First-principles data

r2SCAN run on Li2HgGeS2Te2 (Fmm2) (remark: doubtful) finished: directional harmonic mean hole mass ⟨1/m_h*⟩⁻¹ = 0.684 m₀